compound & symmetry & system & functional & remark & isotropic ⁶⁹Ga hyperfine coupling a [MHz] & axial ⁶⁹Ga hyperfine coupling b (A∥ = a + 2b) [MHz] \\
\hline
beta-Ga$_2$O$_3$ & - & nitrogen replacing oxygen neighboring the gallium vacancy, charge +3, spin 1/2, on the Ga site with 4 O at a mean 1.84 Å and the O site with 3 Ga at a mean 1.91 Å, about Cs symmetry, nucleus: Ga with 5 O at 1.89 to 2.03 Å, 3.27 Å from the atom with the most spin, mean of 2 alike & r²SCAN on HSE06 geometries & the isotropic part lacks core polarization; in a test radical the isotropic part was over 25% off the all-electron value & 12.4 & 1.41 \\
GaN & - & antimony replacing nitrogen, charge +1, spin 1/2, about C1 symmetry, nucleus: Ga with 3 N at 1.91 to 1.94 Å and 1 Sb at 2.42 Å, 2.42 Å from the atom with the most spin & PBEsol on HSE06 geometries & the isotropic part lacks core polarization & -20.5 & 10.0 \\
GaAs & - & gallium vacancy, charge -2, spin 1/2, about C3v symmetry, nucleus: Ga with 4 As at 2.45 to 2.46 Å, 6.21 Å from the atom with the most spin, mean of 3 alike & r²SCAN on HSE06 geometries & sensitive to the k-mesh; the isotropic part lacks core polarization; in a test radical the isotropic part was over 25% off the all-electron value & 4.70 & 2.74 \\
InGaZnO$_4$ & No. 10 & indium vacancy neighboring hydrogen at an interstitial site, Ga and Zn ordered in rows, charge -1, spin 1/2, on the In site with 6 O at a mean 2.19 Å, about Cs symmetry, nucleus: Ga with 5 O at 1.87 to 2.17 Å, 4.8 Å from the atom with the most spin, mean of 2 alike & HSE06 hybrid DFT & the isotropic part lacks core polarization & -3.09 & 0.21 \\